[r2SCAN] 6H-Ba4Ta2O9 (space group P63/m, hexagonal): shear modulus = 34.7 GPa, Young's modulus E = 91.4 GPa, Poisson's ratio (μ) = 0.32, ρ_calc = 6.59 g cm⁻³, bulk modulus B = 81.1 GPa, universal anisotropy index A^U = 0.09
[r2SCAN+rVV10] NaCuUTe3 (space group Cmcm): Te 5s-band center vs. VBM (occupied states) = -10.73 eV, Te 5p electron count per atom (filled states) = 4.5, Te 5p-band center vs. VBM (occupied states) = -2.32 eV